Q: What does SevenNet-0 (machine-learned potential) give for Ca2HfSnO6 [Fm-3m, No. 225]?
A: The formation enthalpy is -2.72 eV atom⁻¹.

Task: estimate the PET-OMat-S (machine-learned potential) result for Fe3CoS2Se2 [Pm, No. 6].
Answer: formation enthalpy -0.24 eV atom⁻¹